DFT results

interstitial O in amorphous In-Ga-Zn oxide (In:Ga:Zn = 3:1:2), at a site where it rests at charge 0 as a peroxide ion, with O bonded to Zn at 1.99 Å, In at 2.29 Å, In at 2.36 Å, and O bonded to In at 2.15 Å, In at 2.48 Å by hybrid DFT (HSE06) (remark: a learned potential made the glass; not checked against measurements, and a related check on crystals missed; the RPA puts such levels lower in energy; one site in one model) → E_CBM - E(0/−2) 0.85 eV
amorphous In-Zn oxide (In:Zn = 1:1), O atom (bonded to 2 In and 2 Zn at 1.98 to 2.27 Å), defect-free, quenched sample 5 by r2SCAN with semicore states (remark: such values missed their lab check; a learned potential made the glass) → NQCC C_Q for ¹⁷O -2.01 MHz
otherwise clean Ge(001)-2×1, reaction SnH2* → SnH* + H* (decomposition of an adsorbed fragment; the group's H moves to a surface Ge atom that is bonded to its site) bridging neighbouring atoms of two dimers in one row (Ge and Ge), 2.56 nm² cell by RPBE//r2SCAN+rVV10 (remark: not checked against measurements; a state with two lone dangling bonds may have a lower, spin-polarized form; the surface rearranged as it relaxed) → energy change of the reaction -0.67 eV
excess Ni atom in non-crystalline ZnSnO3, EF = E_CBM − Eg/2 by HSE06 on r2SCAN geometries (remark: not checked against measurements; a learned potential made the glass) → energetically favored charge state 2 e
orthorhombic TiSi2 (Fddd, orthorhombic), freestanding 2.98-nm-thick (001)-oriented thin film, axes chosen so that a < b < c, 14-atomic-layer slab, ordered hydrogen overlayer on the upper surface, coverage 5.1 atoms nm⁻², 300 K, current in the [100] direction by DFT (r2SCAN) (remark: not checked against measurements) → ballistic conductance normalised to width 20.7 G₀/nm, Sharvin conductance per unit cross section GSh/A 0.538 ×10¹⁵ S/m², ballistic conductance per unit area normalised by its bulk value 0.804, σ/σ_bulk in the constant relaxation time approximation with τ = τ_bulk 0.638, G_bal/G_bal,clean along the same crystal direction 0.988
the gas-phase abstraction Nb(N(CH3)2)5 + H → Nb(CH3NCH2)(N(CH3)2)4 + H2 by r2SCAN-D4//ωB97X-D3(BJ) (remark: the same calculation in ωB97M-V missed its lab check on activation energies) → activation enthalpy ΔH‡ at 298 K for the doublet pathway from isolated reactants -22.7 kJ/mol
a shorted capacitor of tetragonal (P4mm) KNbO3 (001) between Ag(001) electrodes, 17 cation planes thick, ending in NbO2, fcc Ag strained to fit the film, started as one domain, polarity named as it started by r2SCAN+rVV10 (remark: not checked against measurements; the film split into two opposed domains, so its polarization and field are only means) → out-of-plane strain ε33 at the film's midplane (reference: bulk at the same in-plane lattice) -0.8 %
ScF3 (bulk) (Pm-3m), etch reaction ScF3(s) + 3 NH3(g) → Sc(NH2)3(g) + 3 HF(g) by rev-vdW-DF2//r2SCAN+rVV10 (remark: only r2SCAN+rVV10 has a lab check's verdict) → ΔE_overall per atom removed 7.32 eV
solid Os(C7H7O)(C5H5) (C7H7O has SMILES CC([O-])=C1C=CC=C1), molecular crystal, sp. gr. P21/c, Z(primitive) = 4, assumed isotypic with the Ru analogue by r2SCAN-D4//rev-vdW-DF2 (remark: the same calculation in rev-vdW-DF2 missed its lab check on differences between like compounds) → ΔE_sub (static, no vibrations) 107.4 kJ/mol, subl. enthalpy (298 K) 101.0 kJ/mol, ΔE_disp (D4 part of the static sublimation energy) 58.5 kJ/mol
Al0.25Ga0.75N/Si3N4 heterostructure formed on the polar surfaces of Al0.25Ga0.75N, Si atom (bonded to 4 N at 1.71 to 1.87 Å; 1.9 Å from the defect's centre; 1.2 Å into the amorphous Si3N4 from the interface at the N face (000-1) of Al0.25Ga0.75N) at an N dangling bond (backed by two Ga and one Al) (charge -1; 0.7 Å into the Al0.25Ga0.75N from the interface at the N face (000-1) of Al0.25Ga0.75N) in a stack by PBEsol ΔSCF on HSE06 geometries (remark: atoms' shifts narrowly missed their lab check; one small model of the interface; the defect has rebonded away from its first site; the frozen core made Si's shifts 12% too large in test molecules) → Si 2p core-level shift relative to the same atom in the defect-free structure -0.43 eV, Si 2p chemical shift due to initial-state effects, relative to the same atom in the defect-free system -0.36 eV, ΔEB^final(Si 2p), screening term only, vs. the same atom without the defect -0.07 eV
Q³ α-cristobalite SiO2(101) surface (4.9 SiOH nm⁻²), band of the bend of OH bonded to Si (mixed with the motion of the slab's own bonds; Si-O stretch of OH bonded to Si; the lower in wavenumber of 2 such; 2 modes per cell) at the reacting site before the step O-HfCl3* + MeNH2 → O-HfCl2(NHMe)* + HCl (earlier: HfCl4 binds at O-H and loses Cl as HCl), 1.6 nm² surface cell by r2SCAN+rVV10 (remark: such values missed their lab check in r2SCAN+rVV10; less sure, as it couples to atoms that were held) → min. harmonic freq. in the band 858 1/cm, ν̃_harm of the band's highest-wavenumber component 875 1/cm, harmonic IR band position for out-of-plane polarization 874 1/cm, harmonic IR band position for light polarized parallel to the surface 861 1/cm
Sn at the [1-100](11-24) STGB in hcp Ru (tilt axis [1-100], boundary plane (11-24)), replacing the most tightly squeezed ruthenium atom, one solute atom for every 0.65 nm² by DFT (r2SCAN) (remark: this method missed its lab check) → solute binding energy relative to a substitutional site in bulk Ru, negative if bound -0.03 eV